DFT results

We ran r²SCAN on an O atom (bonded to 3 Ga; 3.39 Å from the defect) at interstitial H (charge +1; as a hydroxyl; nearest metals Ga at 2.3 Å, Ga at 2.3 Å, Ga at 2.8 Å, Ga at 2.8 Å and Ga at 3.2 Å) in amorphous Ga2O3 (remark: such values missed their lab check; a learned potential made the glass; the sign means little, as η is near 1) and found that its ¹⁷O quadrupolar coupling constant C_Q is -3.97 MHz and its asymmetry parameter of the nuclear quadrupole interaction is 0.95.